DFT results

Experimentally, HfS2 (P-3m1) has a band gap of 2.0 eV (indirect). According to r2SCAN+D3(BJ), 1T-HfS2 in P-3m1 has a theoretical band gap of 1.36 eV.
At the HISS level, InGa3AlSb5 in R3m ((0001)-plane biaxial strain: -2%) shows a theoretical band gap of 0.99 eV.